Calculated properties

r2SCAN+rVV10 gives PuHCl (space group R-3m, no. 166) a formation energy of -1.44 eV per atom.